amorphous SiO2 with 4.1 OH/nm², reaction C4H12NSi* + H2O → C4H13NOSi + H* at a full inhibitor layer of bis(dimethylamino)dimethylsilane (bound by SiMe2(NMe2)2 + H* → SiC4H12N* + C2H7N; 2.1 per nm²), simulation cell cross-section 1.45 nm² by r²SCAN+rVV10 (remark: one patch of a glass that a learned potential made; the slab has a lower form) -> length of the new H-O bond in the product 1.04 Å